Computed values

HfZr3C2Se2 (P3m1)
functional: r²SCAN
unscreened plasma energy of free electrons: 3.00 eV
least unscreened plasma energy over polarisations: 2.30 eV
lowest plasmon: 20.55 eV
plasmonic quality −ε1/ε2 at 633 nm: 0.12
sunlight absorbed by an opaque piece: 49 %
daylight through a 10 nm film: 43 %

Ba6In2NF (Fm-3m)
functional: r2SCAN+rVV10
unscreened plasma energy of free electrons: 2.29 eV
lowest plasmon: 6.60 eV
sunlight absorbed by an opaque piece: 59 %
daylight through a 10 nm film: 45 %
mean interband ε2 from 800 to 2500 nm: 11

TiRhPdIn (I-4m2)
functional: r²SCAN
unscreened plasma energy of free electrons: 1.79 eV
least unscreened plasma energy over polarisations: 1.50 eV
lowest plasmon: 12.02 eV
sunlight absorbed by an opaque piece: 46 %
daylight through a 10 nm film: 20 %
width of hyperbolic range: 0.00 eV

HfAgZn11 (C2/m)
functional: r²SCAN
unscreened plasma energy of free electrons: 5.24 eV
least unscreened plasma energy over polarisations: 4.44 eV
lowest plasmon: 12.56 eV
sunlight absorbed by an opaque piece: 35 %
daylight through a 10 nm film: 16 %
width of hyperbolic range: 0.00 eV